## Sn5AsTe4 [I4]
r²SCAN+rVV10 results
ratio of absorption cross-section to particle volume for a small sphere suspended in water at wavelengths of 400 to 700 nm: 8.4 μm²/μm³
ratio of absorption cross-section to particle volume for a small sphere suspended in water at wavelengths of 700 to 1350 nm: 1.2 μm²/μm³

## Sn7Pt2La3 [#65], 119Sn nuclear gamma resonance (NGR) spectrum
r2SCAN meta-GGA results
average Mössbauer isomer shift (IS) referenced to CaSnO3 or SnO2: 2.05 mm/s

## ScCuZn [P-62m]
r2SCAN meta-GGA results
Zn quadrupolar coupling constant CQ (absolute value): 3.06 MHz
frequency of the uppermost Zn NQR line: 0.864 MHz

## K3TaO4 [I-42m]
r2SCAN meta-GGA results
atomization energy per atom with SOC: 5.09 eV/atom

## silica (SiO2) [#15]
r2SCAN meta-GGA results
conduction-band density-of-states effective mass: 0.62 m_0
effective conduction band density of states (300 K): 1.2e+19 cm^-3
ΔE to next CB: 2.89 eV
mh*: 6.5 m_0
density of states effective mass of holes: 14 m_0
effective density of states for holes at T = 300 K: 1.3e+21 cm^-3

## Zr3AsN [#63]
r2SCAN meta-GGA results
bulk resistivity times mean free path along the axis where the product is largest: 42.7 ×10⁻¹⁶ Ω m²

## CsYCdS3 [Cmcm]
r²SCAN+rVV10 results
conduction-band density-of-states effective mass: 0.97 m_0
effective conduction band density of states (300 K): 2.4e+19 cm^-3
ΔE to next CB: 0.17 eV
mh*: 1.7 m_0
density of states effective mass of holes: 3.0 m_0
effective density of states for holes at T = 300 K: 1.3e+20 cm^-3

## Al3Zn4AuY2 [#115]
r2SCAN meta-GGA results
ΔHf: -0.46 eV/atom

## Ni2CsF6 [#227]
r²SCAN+U results
plasma energy ħω_p: 1.66 eV
vF,rms: 3.03 ×10⁵ m/s
ρλ: 59.8 ×10⁻¹⁶ Ω m²
spin polarization P of the electric current: 100 %

## Ga4Ni7La3 [#12]
r2SCAN meta-GGA results
imaginary part of the interband dielectric function at 0.5 eV: 82
imaginary part of the interband dielectric function at 0.75 eV: 55
imaginary part of the interband dielectric function at 1 eV: 38
imaginary part of the interband dielectric function at 1.25 eV: 31
imaginary part of the interband dielectric function at 1.5 eV: 28
imaginary part of the interband dielectric function at 2 eV: 20

## RbCN3O6 [#14]
HSE06 hybrid DFT results
calculated minimum direct energy gap: 3.65 eV
calculated band gap with SOC: 3.63 eV

## Ta2NiCa2O8 [#15]
r²SCAN+U results
net magnetization: 0.15 T

## Mn3SrGe2 [#194]
r2SCAN meta-GGA results
Ge quadrupolar coupling constant CQ (absolute value): 15.4 MHz
frequency of the uppermost Ge NQR line: 2.56 MHz

## Ir2RhRuLa6 [#146]
r2SCAN meta-GGA results
ratio of absorption cross-section to particle volume for a small sphere suspended in water at wavelengths of 400 to 700 nm: 13 μm²/μm³
ratio of absorption cross-section to particle volume for a small sphere suspended in water at wavelengths of 700 to 1350 nm: 5.4 μm²/μm³

## BiMnWO6 [Cc]
r²SCAN+U results
electron effective mass: 2.40 m_0

## Cu5Ge [R32]
r2SCAN meta-GGA results
bulk resistivity times mean free path along the axis where the product is largest: 11.5 ×10⁻¹⁶ Ω m²